Simulation summary

chalcopyrite GaAlAs<sub>2</sub> (110) (I-42d, No. 122), 10.0-Å-thick slab
functional: HISS+SOC
ionization potential: 5.83 eV

USb2O6 (C2/m), sheet, 2 layers
functional: HSE06+D3(BJ)
ionization potential: 6.51 eV